Computed values

AgAu4I5 [C222_1, #20] by DFT-HSE06 (remark: relaxed again to a b axis 9% longer than its try's) => strongest infrared line in HSE06 204 cm⁻¹, strength of the strongest infrared line in HSE06 31 km/mol per formula unit, strength per volume of all the infrared lines in HSE06 0.35 km/mol per Å³, share of the strongest infrared line in the strength of all, in HSE06 22 %, highest vibration at Γ, without the longitudinal shift, in HSE06 205 cm⁻¹
Ti2V3C5 [R-3m] by anisotropic Eliashberg theory in r2SCAN => superconducting temperature by anisotropic Eliashberg theory in r2SCAN, with any correction for spin-orbit coupling 8.5 K